Computed values

formula; system; theory; remark; thermodynamic threshold energy at 0 K [eV]
the gas-phase dissociative ionization e⁻ + PtCpMe3 → PtMe3 + Cp⁺ + 2 e⁻; -; ωB97M-V//ωB97X-D3(BJ); not checked against measurements; 11.56
gas-phase ion-pair formation e⁻ + CrCp(CO)(NO) → CrCp(CO)⁺ + NO⁻ + e⁻; -; PBE0-D3(BJ)//ωB97X-D3(BJ); not checked against measurements; 8.62
gas-phase dissociative ionization e⁻ + Ge(Me-amd)2 → Ge(Me-amd)⁺ + Me-amd + 2 e⁻; Me-amd: N,N'-dimethylacetamidinato; PBE0-D3(BJ)//ωB97X-D3(BJ); not checked against measurements; 8.68
gas-phase dissociative ionization e⁻ + ZnMe(SiCl3) → Zn(SiCl3) + CH3⁺ + 2 e⁻; -; CCSD(T)//ωB97X-D3(BJ); not checked against measurements; 12.93
the gas-phase dissociative electron attachment e⁻ + Nb(O)HEt2 → Nb(O)HEt + C2H5⁻; -; ωB97M-V//ωB97X-D3(BJ); not checked against measurements; 3.05
the gas-phase ion-pair formation e⁻ + CoCp(chd) → Co(chd)⁺ + Cp⁻ + e⁻; chd: 1,3-cyclohexadiene; ωB97M-V//ωB97X-D3(BJ); not checked against measurements; 7.94
gas-phase dissociative ionization e⁻ + Nb(O)HEt2 → Nb(O)HEt + C2H5⁺ + 2 e⁻; -; r²SCAN-D4//ωB97X-D3(BJ); not checked against measurements; 10.94
the gas-phase dissociative ionization e⁻ + ZrCl3(hmds) → ZrCl2(hmds)⁺ (rearranged) + Cl + 2 e⁻; hmds: bis(trimethylsilyl)amido; B2GP-PLYP-D3(BJ)//ωB97X-D3(BJ); not checked against measurements; 10.59
dissociative electron ionisation of isolated Cr(CO)5(NH3) (products: Cr(CO)4(NH3), CO⁺, 2 e⁻); -; PBE0-D3(BJ)//ωB97X-D3(BJ); not checked against measurements; 15.62
gas-phase ion-pair formation e⁻ + Sb(NMe2)2 → Sb(NMe2)⁻ + NMe2⁺ (rearranged) + e⁻; -; PBE0-D3(BJ)//ωB97X-D3(BJ); not checked against measurements; 6.88
the gas-phase dissociative electron attachment e⁻ + YEt2(OH) → YEt2⁻ (rearranged) + OH; -; PBE0-D3(BJ)//ωB97X-D3(BJ); not checked against measurements; 4.64
gas-phase dissociative ionization e⁻ + CoCp(C2Me2) → Co(C2Me2)⁺ + Cp + 2 e⁻; C2Me2: 2-butyne; r²SCAN-D4//ωB97X-D3(BJ); "not checked against measurements; a ground state's spin is unsure"; 10.09
gas-phase dissociative ionization e⁻ + V(NtBu)Br3 → V(NtBu)Br2 + Br⁺ + 2 e⁻; -; B2GP-PLYP-D3(BJ)//ωB97X-D3(BJ); "not checked against measurements; the double hybrid and the other functionals disagree; spin-contaminated"; 16.04
gas-phase dissociative ionization e⁻ + TaF4(NHMe) → TaF3(NHMe)⁺ + F + 2 e⁻; -; CCSD(T)//ωB97X-D3(BJ); not checked against measurements; 12.81
gas-phase dissociative electron attachment e⁻ + CrCp(CO)2(NO) → Cr(CO)2(NO)⁻ + Cp; -; B2GP-PLYP-D3(BJ)//ωB97X-D3(BJ); "not checked against measurements; the double hybrid and the other functionals disagree"; 5.22
the gas-phase ion-pair formation e⁻ + TaCl4(NiPr2) → TaCl4⁻ + NiPr2⁺ (rearranged) + e⁻; -; PBE0-D3(BJ)//ωB97X-D3(BJ); "not checked against measurements; a ground state's spin is unsure"; 6.07